Computed values

With r2SCAN, we obtain for an O atom (bonded to 3 In and 1 Ga; 3.91 Å from the defect) at an O vacancy holding one H (charge -1; as H on metal; the missing O was bonded to 3 In; nearest metals In at 1.6 Å, In at 2.1 Å, In at 2.2 Å, Ga at 2.9 Å and Ga at 3.5 Å) in amorphous InGaZnO4 generated with a cooling rate of 3 K/ps (remark: not checked against measurements; a learned potential made the glass; metals trap two of the electrons, and in HSE06 such forms are almost never as stable as charge +1; without the cell's charged background, about 0.2 eV higher per unit of positive charge; with the core hole its sign may differ) an O 1s binding energy shift in the initial-state approximation, relative to the O mean in the pristine film of 0.17 eV and an initial-state oxygen 1s core-electron binding energy minus that of the same atom without the defect of -0.35 eV.